Relaxed structures from a DFT study of interstitial F at the Si core of the 90° Shockley partial in SiC (F-43m)

They can include metastable forms and reference structures, such as a clean host or a free molecule. Learned potentials proposed many of the starting structures, and made any amorphous part.

The defect in the dipole's cell (C288FSi288, charge +3), relaxed in r2SCAN:
577
Lattice="15.0888 -15.1411 0.0158 16.9147 15.1411 -0.0209 0 0 12.3218" pbc="T T T"
C 8.444 -7.88 0.014
Si 15.607 -7.251 0.006
Si 20.906 -7.25 0.005
C 15.646 -5.36 0.007
C 20.929 -5.382 0.008
Si 22.702 -4.785 0.024
Si 6.591 -4.72 0.008
Si 12.092 -4.719 0.003
Si 17.435 -4.733 0.005
C 22.755 -2.903 0.024
C 27.846 -2.918 0.004
C 12.199 -2.815 0.002
C 17.542 -2.844 0.003
Si 14.05 -2.197 0.004
C 14.315 -0.304 0.005
Si 5.948 0.386 0.009
C 16.292 2.216 0
C 27.269 2.158 0.001
C 11.105 2.33 0.004
Si 18.098 2.846 -0.005
Si 12.874 2.928 0.008
C 18.16 4.735 0.001
C 23.552 4.682 0.026
C 12.876 4.773 0.009
Si 25.353 5.327 0.002
Si 9.344 5.392 -0.001
Si 14.646 5.388 0.005
Si 19.957 5.353 0.003
C 9.34 7.237 0.003
C 14.639 7.258 0.006
C 19.967 7.252 0
Si 11.106 7.855 0.023
Si 16.405 7.89 -0.001
Si 21.755 7.877 0.004
C 11.082 9.712 0.048
C 16.364 9.777 -0.007
C 21.726 9.783 -0.008
Si 12.828 10.356 0.004
Si 18.126 10.407 -0.011
Si 11.344 0.537 0.057
Si 23.549 2.754 0.063
Si 24.525 -2.324 0.169
F 9.792 0.062 0.278
C 25.06 -0.501 0.604
C 26.592 -0.494 1.312
Si 8.442 0.497 1.423
C 13.052 -12.934 1.539
Si 14.807 -12.291 1.543
C 14.737 -10.403 1.544
C 20.026 -10.359 1.532
Si 11.13 -9.803 1.549
Si 16.5 -9.765 1.545
C 11.13 -7.882 1.546
C 16.491 -7.882 1.544
C 21.775 -7.878 1.543
Si 12.929 -7.253 1.547
Si 18.26 -7.247 1.544
C 18.294 -5.369 1.544
C 7.548 -5.299 1.544
C 12.966 -5.346 1.549
Si 20.069 -4.751 1.547
Si 9.365 -4.671 1.515
Si 14.775 -4.729 1.548
C 20.153 -2.87 1.541
C 3.817 -2.818 1.549
C 9.405 -2.727 1.464
Si 11.353 -2.157 1.53
Si 16.708 -2.203 1.542
C 22.176 -0.383 1.489
C 16.948 -0.317 1.531
Si 18.778 0.313 1.5
Si 30.171 0.314 1.499
C 3.249 2.233 1.527
C 18.969 2.2 1.53
C 8.439 2.308 1.497
Si 26.269 2.726 1.548
Si 20.805 2.804 1.533
Si 4.957 2.925 1.524
Si 15.454 2.86 1.547
C 15.503 4.741 1.545
C 20.851 4.709 1.542
C 26.245 4.667 1.536
C 10.217 4.769 1.54
Si 6.688 5.417 1.52
Si 17.286 5.371 1.542
C 17.293 7.26 1.54
C 22.668 7.251 1.546
Si 13.75 7.874 1.548
Si 19.073 7.888 1.538
C 13.713 9.748 1.547
C 19.039 9.786 1.532
Si 15.462 10.395 1.534
Si 20.815 10.419 1.531
C 15.371 12.281 1.518
Si 17.106 12.928 1.515
C 16.898 14.822 1.499
Si 23.547 -7.289 1.555
Si 7.545 -7.24 1.557
C 23.544 -5.447 1.561
Si 25.293 -4.836 1.626
C 14.883 -2.832 1.551
Si 21.929 -2.272 1.554
Si 26.966 -2.329 1.552
Si 5.589 -2.158 1.562
C 5.285 -0.26 1.595
C 11.816 -0.279 1.605
Si 13.58 0.339 1.596
Si 3.446 0.352 1.562
C 13.67 2.228 1.551
Si 10.221 2.926 1.55
Si 22.658 5.324 1.565
Si 11.994 5.381 1.551
C 11.987 7.238 1.558
C 25.265 -2.996 1.714
C 24.388 2.107 1.654
Si 23.925 0.231 1.868
C 9.106 -0.286 2.95
Si 8.591 -2.135 3.046
C 29.281 -0.336 3
Si 21.349 0.268 3.02
Si 27.4 0.265 2.956
Si 14.463 12.916 3.05
C 15.708 -12.925 3.082
Si 17.447 -12.277 3.087
C 12.05 -10.419 3.085
C 17.391 -10.398 3.084
Si 13.83 -9.779 3.084
Si 19.14 -9.749 3.083
C 8.443 -7.884 3.094
C 13.823 -7.883 3.085
C 19.131 -7.885 3.085
Si 15.607 -7.253 3.085
Si 20.893 -7.266 3.085
Si 10.236 -7.235 3.084
C 15.646 -5.363 3.086
C 20.905 -5.415 3.087
C 10.255 -5.298 3.076
Si 22.672 -4.844 3.094
Si 6.647 -4.652 3.089
Si 12.081 -4.706 3.09
Si 17.435 -4.735 3.085
C 22.679 -3.02 3.09
C 27.849 -2.904 3.099
C 12.164 -2.798 3.101
C 17.538 -2.848 3.084
C 6.643 -2.665 3.083
Si 2.854 -2.204 3.08
Si 14.038 -2.195 3.099
Si 19.333 -2.224 3.08
C 2.605 -0.31 3.073
C 14.327 -0.312 3.136
C 19.553 -0.336 3.059
Si 0.806 0.326 3.061
Si 16.135 0.326 3.097
Si 10.894 0.365 3.096
C 11.025 2.238 3.076
C 16.297 2.213 3.084
C 21.664 2.156 3.096
C 27.245 2.164 3.06
C 5.816 2.362 3.064
Si 18.102 2.842 3.076
Si 29.029 2.821 3.055
Si 12.81 2.865 3.087
Si 7.563 2.979 3.05
C 12.85 4.736 3.087
C 18.164 4.735 3.079
C 23.549 4.681 3.126
C 7.578 4.812 3.052
Si 25.353 5.324 3.084
Si 9.346 5.402 3.08
Si 14.627 5.368 3.085
Si 19.963 5.356 3.082
C 9.341 7.248 3.083
C 14.63 7.244 3.085
C 19.978 7.263 3.078
Si 11.11 7.85 3.105
Si 16.398 7.882 3.08
Si 21.772 7.898 3.082
C 11.092 9.698 3.129
C 16.358 9.769 3.074
C 21.761 9.828 3.071
Si 12.827 10.359 3.093
Si 18.12 10.402 3.07
C 18.021 12.293 3.057
Si 5.989 0.516 3.186
Si 23.538 2.755 3.184
Si 24.36 -2.348 3.266
C 23.849 -0.515 3.73
Si 8.109 0.52 4.29
C 22.312 -0.504 4.405
C 26.737 -0.381 4.543
C 13.035 -12.937 4.617
Si 14.798 -12.296 4.62
C 14.732 -10.407 4.625
C 20.027 -10.359 4.631
Si 11.148 -9.781 4.627
Si 16.496 -9.768 4.624
C 11.139 -7.868 4.624
C 16.488 -7.885 4.626
C 21.778 -7.877 4.626
Si 18.257 -7.252 4.625
Si 23.549 -7.279 4.64
Si 7.543 -7.241 4.634
Si 12.934 -7.247 4.625
C 18.289 -5.377 4.627
C 23.546 -5.43 4.646
C 7.548 -5.302 4.629
C 12.97 -5.346 4.625
Si 20.064 -4.766 4.626
Si 9.362 -4.673 4.63
Si 14.777 -4.732 4.627
C 20.14 -2.895 4.622
C 3.804 -2.832 4.613
C 14.886 -2.842 4.631
C 9.399 -2.736 4.636
Si 21.912 -2.329 4.612
Si 26.96 -2.272 4.629
Si 5.566 -2.156 4.614
Si 16.707 -2.206 4.626
C 5.158 -0.282 4.644
C 16.949 -0.32 4.632
Si 3.402 0.34 4.619
Si 18.757 0.315 4.608
Si 30.142 0.31 4.562
C 3.248 2.231 4.612
C 13.641 2.221 4.628
C 18.956 2.204 4.62
C 8.436 2.324 4.563
Si 20.784 2.818 4.621
Si 26.34 2.806 4.633
Si 4.962 2.923 4.613
Si 10.199 2.911 4.61
Si 15.436 2.85 4.622
C 15.495 4.734 4.623
C 20.843 4.719 4.626
C 26.281 4.712 4.619
C 10.216 4.766 4.614
Si 22.651 5.336 4.647
Si 6.692 5.415 4.603
Si 11.989 5.376 4.63
Si 17.281 5.365 4.619
C 11.987 7.235 4.64
C 17.29 7.254 4.619
C 22.665 7.257 4.627
Si 13.749 7.869 4.627
Si 19.07 7.882 4.617
C 13.715 9.74 4.626
C 19.035 9.778 4.609
Si 15.459 10.394 4.613
Si 20.81 10.413 4.608
C 15.366 12.284 4.597
Si 17.101 12.928 4.593
C 16.879 14.822 4.57
Si 25.303 -4.825 4.684
C 25.28 -2.976 4.738
Si 11.296 -2.159 4.658
C 11.569 -0.27 4.699
Si 13.449 0.344 4.657
C 24.561 2.141 4.738
Si 24.991 0.258 4.951
C 7.798 -0.279 5.979
Si 21.525 0.258 6.047
Si 8.312 -2.145 6.105
C 19.647 -0.341 6.103
C 29.359 -0.34 6.119
Si 0.787 0.324 6.145
Si 27.565 0.263 6.077
Si 6.025 0.37 6.131
C 21.697 2.156 6.137
C 5.872 2.257 6.132
Si 29.039 2.831 6.149
Si 7.582 2.951 6.107
C 7.578 4.794 6.135
Si 18.122 10.402 6.148
C 18.025 12.295 6.137
Si 14.467 12.907 6.138
C 15.705 -12.925 6.162
Si 17.444 -12.275 6.157
C 12.053 -10.412 6.168
C 17.393 -10.395 6.165
Si 13.831 -9.775 6.167
Si 19.142 -9.738 6.162
C 8.443 -7.881 6.174
C 13.822 -7.88 6.166
C 19.139 -7.871 6.168
Si 15.606 -7.253 6.166
Si 20.907 -7.252 6.168
Si 10.239 -7.242 6.167
C 15.646 -5.364 6.167
C 20.93 -5.384 6.171
C 10.267 -5.32 6.159
Si 22.703 -4.786 6.185
Si 6.596 -4.709 6.164
Si 12.089 -4.717 6.167
Si 17.436 -4.735 6.166
C 22.756 -2.904 6.185
C 27.845 -2.918 6.165
C 6.519 -2.808 6.155
C 12.186 -2.818 6.172
C 17.544 -2.848 6.163
Si 2.862 -2.209 6.156
Si 14.035 -2.202 6.17
Si 19.346 -2.222 6.154
C 2.6 -0.315 6.158
C 14.28 -0.316 6.176
Si 16.103 0.325 6.159
C 16.281 2.21 6.163
C 27.268 2.158 6.162
C 11.067 2.339 6.162
Si 18.09 2.843 6.157
Si 23.549 2.754 6.224
Si 12.829 2.901 6.164
C 18.156 4.732 6.162
C 23.552 4.681 6.187
C 12.866 4.761 6.17
Si 25.353 5.327 6.162
Si 9.346 5.397 6.151
Si 14.634 5.379 6.165
Si 19.955 5.351 6.164
C 9.341 7.242 6.161
C 14.635 7.253 6.167
C 19.967 7.251 6.16
Si 11.107 7.856 6.181
Si 16.401 7.886 6.159
Si 21.755 7.879 6.164
C 11.082 9.714 6.208
C 16.361 9.772 6.154
C 21.728 9.786 6.151
Si 12.827 10.356 6.165
Si 24.526 -2.324 6.33
Si 10.901 0.499 6.3
C 25.06 -0.501 6.764
Si 8.78 0.529 7.33
C 26.592 -0.494 7.474
C 9.389 -2.705 7.637
C 22.178 -0.384 7.65
C 8.453 2.331 7.631
Si 4.977 2.911 7.646
C 13.05 -12.934 7.701
Si 14.805 -12.291 7.702
C 14.736 -10.403 7.705
C 20.034 -10.375 7.697
Si 11.129 -9.803 7.71
Si 16.498 -9.765 7.704
C 11.129 -7.882 7.709
C 16.491 -7.882 7.706
C 21.779 -7.889 7.707
Si 12.929 -7.255 7.708
Si 23.548 -7.292 7.715
Si 7.545 -7.241 7.715
Si 18.26 -7.248 7.707
C 12.966 -5.351 7.709
C 18.294 -5.37 7.707
C 23.544 -5.449 7.723
C 7.547 -5.3 7.703
Si 20.07 -4.753 7.709
Si 9.36 -4.662 7.678
Si 14.776 -4.734 7.707
C 20.154 -2.871 7.702
C 3.812 -2.825 7.704
C 14.884 -2.841 7.707
Si 21.93 -2.273 7.715
Si 26.966 -2.33 7.713
Si 5.589 -2.189 7.704
Si 11.325 -2.162 7.699
Si 16.708 -2.207 7.7
C 5.294 -0.292 7.697
C 16.955 -0.321 7.681
Si 13.499 0.336 7.728
Si 18.781 0.31 7.656
Si 30.164 0.313 7.664
Si 3.409 0.351 7.68
C 3.26 2.231 7.684
C 13.644 2.22 7.708
C 18.969 2.198 7.688
Si 26.269 2.726 7.709
Si 20.805 2.803 7.693
Si 15.436 2.853 7.703
Si 10.206 2.965 7.683
C 15.496 4.736 7.705
C 20.85 4.708 7.702
C 26.245 4.667 7.697
C 10.221 4.8 7.704
Si 22.658 5.323 7.725
Si 6.699 5.403 7.677
Si 11.995 5.389 7.707
Si 17.28 5.367 7.701
C 11.989 7.244 7.719
C 17.29 7.257 7.7
C 22.668 7.25 7.707
Si 13.75 7.876 7.708
Si 19.07 7.884 7.698
C 13.713 9.749 7.708
C 19.036 9.782 7.692
Si 15.461 10.394 7.694
Si 20.811 10.413 7.688
C 15.369 12.28 7.68
Si 17.102 12.927 7.675
C 16.885 14.821 7.665
Si 25.293 -4.837 7.786
C 11.708 -0.296 7.768
C 24.389 2.106 7.815
C 25.265 -2.996 7.875
Si 23.926 0.231 8.029
C 8.871 -0.24 9.145
Si 27.398 0.265 9.119
C 15.713 -12.924 9.24
Si 17.449 -12.271 9.238
C 12.05 -10.419 9.246
C 17.393 -10.398 9.243
Si 13.829 -9.779 9.245
Si 19.142 -9.754 9.24
C 13.823 -7.884 9.246
C 19.133 -7.89 9.245
Si 15.606 -7.254 9.246
Si 20.896 -7.272 9.246
Si 10.234 -7.233 9.246
C 15.647 -5.365 9.247
C 20.906 -5.419 9.249
C 10.253 -5.291 9.237
Si 6.642 -4.67 9.246
Si 12.083 -4.711 9.248
Si 17.435 -4.735 9.246
C 17.54 -2.848 9.242
C 6.625 -2.697 9.237
Si 2.857 -2.211 9.236
Si 14.042 -2.2 9.247
Si 19.334 -2.223 9.239
Si 8.532 -2.129 9.206
C 2.617 -0.31 9.223
C 14.339 -0.315 9.243
C 19.555 -0.336 9.217
C 29.278 -0.336 9.165
Si 0.8 0.327 9.217
Si 16.143 0.325 9.233
Si 21.351 0.268 9.179
Si 5.786 0.506 9.221
C 16.297 2.212 9.237
C 27.244 2.164 9.222
C 5.85 2.308 9.219
C 11.01 2.258 9.232
Si 18.102 2.843 9.232
Si 29.028 2.821 9.216
Si 7.605 2.937 9.175
Si 12.812 2.872 9.24
C 12.848 4.74 9.249
C 18.164 4.735 9.238
C 7.581 4.778 9.221
Si 25.353 5.324 9.244
Si 9.346 5.401 9.241
Si 14.628 5.37 9.244
Si 19.962 5.354 9.241
C 9.338 7.245 9.249
C 14.63 7.246 9.246
C 19.977 7.261 9.238
Si 16.399 7.883 9.24
Si 21.769 7.893 9.242
C 16.359 9.77 9.235
C 21.756 9.82 9.231
Si 18.12 10.401 9.229
C 18.023 12.295 9.217
Si 14.463 12.916 9.212
C 8.442 -7.883 9.254
Si 22.672 -4.846 9.255
C 22.679 -3.022 9.251
C 27.848 -2.905 9.261
C 12.168 -2.808 9.255
Si 10.883 0.402 9.269
C 21.665 2.156 9.256
Si 23.538 2.755 9.344
C 23.549 4.681 9.287
Si 11.109 7.849 9.264
C 11.09 9.697 9.291
Si 12.827 10.359 9.254
Si 24.36 -2.349 9.428
C 23.849 -0.516 9.892
C 22.311 -0.504 10.566
C 26.735 -0.381 10.705
Si 30.144 0.311 10.723
Si 8.259 0.536 10.676
C 16.889 14.824 10.732
C 13.038 -12.937 10.777
Si 14.8 -12.295 10.78
C 14.733 -10.407 10.785
C 20.033 -10.37 10.784
Si 11.148 -9.781 10.788
Si 16.497 -9.768 10.785
C 11.139 -7.868 10.784
C 16.488 -7.885 10.786
C 21.78 -7.885 10.787
Si 18.257 -7.251 10.784
Si 23.548 -7.282 10.804
Si 7.544 -7.242 10.795
Si 12.935 -7.249 10.786
C 18.289 -5.376 10.786
C 23.546 -5.433 10.809
C 7.547 -5.301 10.791
C 12.972 -5.348 10.784
Si 20.063 -4.765 10.786
Si 25.302 -4.826 10.846
Si 9.361 -4.666 10.791
Si 14.779 -4.731 10.786
C 20.139 -2.894 10.783
C 3.809 -2.827 10.774
C 14.89 -2.837 10.786
C 9.387 -2.702 10.795
Si 21.911 -2.329 10.773
Si 26.96 -2.273 10.79
Si 5.581 -2.195 10.766
Si 11.322 -2.164 10.806
Si 16.711 -2.203 10.783
C 5.25 -0.289 10.753
C 11.688 -0.268 10.794
C 16.951 -0.317 10.78
Si 13.545 0.347 10.761
Si 18.759 0.316 10.764
Si 3.391 0.362 10.758
C 3.256 2.237 10.764
C 13.658 2.23 10.78
C 18.958 2.205 10.777
C 8.442 2.319 10.763
Si 20.786 2.818 10.781
Si 26.34 2.806 10.795
Si 4.971 2.92 10.788
Si 10.226 2.922 10.775
Si 15.453 2.858 10.777
C 15.501 4.74 10.783
C 20.844 4.719 10.786
C 26.28 4.712 10.78
C 10.217 4.765 10.784
Si 22.651 5.336 10.808
Si 6.697 5.405 10.764
Si 11.994 5.381 10.791
Si 17.286 5.369 10.78
C 11.987 7.236 10.802
C 17.292 7.258 10.779
C 22.665 7.257 10.788
Si 13.751 7.871 10.788
Si 19.072 7.883 10.778
C 13.716 9.741 10.787
C 19.037 9.782 10.77
Si 15.461 10.396 10.773
Si 20.812 10.409 10.769
C 15.37 12.286 10.758
Si 17.106 12.929 10.755
C 25.28 -2.977 10.9
C 24.561 2.141 10.899
Si 24.99 0.258 11.113
C 7.661 -0.287 12.235
Si 21.523 0.259 12.209
Si 27.566 0.264 12.238
C 15.709 -12.924 12.319
Si 17.447 -12.274 12.328
C 12.054 -10.412 12.329
C 17.394 -10.395 12.323
Si 13.832 -9.775 12.328
Si 19.141 -9.737 12.323
C 13.823 -7.879 12.328
C 19.138 -7.87 12.323
Si 10.24 -7.243 12.325
C 10.27 -5.319 12.315
C 6.506 -2.822 12.322
Si 2.875 -2.207 12.322
Si 8.287 -2.176 12.289
Si 19.345 -2.22 12.315
C 2.652 -0.309 12.318
C 19.642 -0.339 12.265
C 29.362 -0.34 12.279
Si 0.805 0.329 12.303
Si 16.127 0.331 12.315
C 21.696 2.157 12.298
C 5.853 2.265 12.309
Si 29.04 2.832 12.31
Si 7.564 2.956 12.301
C 7.575 4.791 12.306
C 18.034 12.302 12.298
Si 14.469 12.907 12.299
